First-principles data

DFT-PBEsol gives MnN$_2$Se$_2$ (space group P$\bar{3}$m1, trigonal) a density of states within about 0.2 eV of the Fermi level of 0.236 states/eV per atom, a spin polarisation near the Fermi level of -49.53 % and a largest spin moment on one atom of 2.965 μB.
DFT-PBEsol predicts that MnIn$_2$SnO$_6$ (space group R3, rhombohedral) (+1.5% biaxial strain in the (10-10) plane) has a density of states within about 0.2 eV of the Fermi level of 0.209 states/eV per atom, a spin polarisation near the Fermi level of 93.27 %, a largest spin moment on one atom of 4.361 μB, an energy relative to the unstrained cell of 3.223 meV/atom and a mean in-plane stress, positive in tension of 3.070 GPa.
DFT (r2SCAN) gives RuFeCoGa (space group F$\bar{4}$3m, cubic) a density of states within about 0.2 eV of the Fermi level of 0.554 states/eV per atom, a mean Fermi velocity of 3.260 10⁵ m/s, a spin polarisation near the Fermi level of -37.80 % and a largest spin moment on one atom of 3.061 μB.
DFT-PBEsol gives Sc$_2$SnN (space group P6$_3$/mmc, hexagonal) a density of states within about 0.2 eV of the Fermi level of 0.310 states/eV per atom, a shear modulus (Hill average) of 81.03 GPa, a Young's modulus (Hill average) of 197.6 GPa, an elastic constant C11 of 232.2 GPa, an elastic constant C12 of 66.38 GPa and an elastic constant C13 of 57.66 GPa.
DFT-PBEsol gives PuGa$_2$ (space group P6/mmm, hexagonal) (+2.25% biaxial strain in the (11-20) plane) a density of states within about 0.2 eV of the Fermi level of 2.062 states/eV per atom, a mean Fermi velocity of 1.377 10⁵ m/s, a spin polarisation near the Fermi level of 70.51 %, a largest spin moment on one atom of 5.244 μB, an energy relative to the unstrained cell of 7.114 meV/atom and a mean in-plane stress, positive in tension of 2.806 GPa.
DFT (r2SCAN) predicts that In3Al2N2As3 (space group R3m) (on the lattice of In3Al2N2P3) has a density of states within about 0.2 eV of the Fermi level of 0.065 states/eV per atom.
DFT (r2SCAN) gives MgSnSTe (space group P4/mmm, tetragonal) (at 2 GPa) a density of states within about 0.2 eV of the Fermi level of 0.029 states/eV per atom.
DFT (r2SCAN) predicts that WMo3TiC5 (space group Amm2) has a density of states within about 0.2 eV of the Fermi level of 0.439 states/eV per atom.
DFT-PBEsol gives FeH$_3$ (space group Pm$\bar{3}$m, cubic) a density of states within about 0.2 eV of the Fermi level of 0.445 states/eV per atom, a mean Fermi velocity of 3.642 10⁵ m/s, a spin polarisation near the Fermi level of -62.90 %, a shear modulus (Hill average) of 147.4 GPa, a Young's modulus (Hill average) of 364.2 GPa and an elastic constant C11 of 479.7 GPa.
GAM predicts that WNb$_4$ (space group C2/m, monoclinic) has a density of states within about 0.2 eV of the Fermi level of 1.174 states/eV per atom.
rev-vdW-DF2 predicts that BaAg$_2$ZnSi (space group Imm2, orthorhombic) has a density of states within about 0.2 eV of the Fermi level of 0.336 states/eV per atom.
r2SCAN+rVV10 gives Ag$_8$Ni (space group I4/mmm, tetragonal) (+3% biaxial strain in the (001) plane) (remark: doubtful) a density of states within about 0.2 eV of the Fermi level of 0.318 states/eV per atom.
DFT (LDA) predicts that ordered Ta$_{0.5}$Nb$_{0.5}$Pd$_2$ (space group Cmmm, orthorhombic) (+2% biaxial strain in the (001) plane) has a density of states within about 0.2 eV of the Fermi level of 0.664 states/eV per atom.
N12-SX predicts that BaMg$_2$LaCo (space group P4/mmm, tetragonal) has a density of states within about 0.2 eV of the Fermi level of 0.450 states/eV per atom.
HISS predicts that Nb$_2$PdSe$_4$ (space group C2/m, monoclinic) (on the lattice of Nb2PdTe4) (remark: doubtful: a control may not isolate what it is meant to, or may not be quite as described) has a density of states within about 0.2 eV of the Fermi level of 0.162 states/eV per atom.
DFT-PBEsol gives CsCl-type NiHf a density of states within about 0.2 eV of the Fermi level of 0.884 states/eV per atom, a mean Fermi velocity of 4.917 10⁵ m/s and an energy relative to the P31m structure of 3.220 meV/atom.